Calculated properties

Q: What does r²SCAN+D4 give for C₃H₉O₃NS (#19)?
A: The volumetric mass density is 1.63 g/cm³ and the energy relative to competing phases is 129 meV atom⁻¹.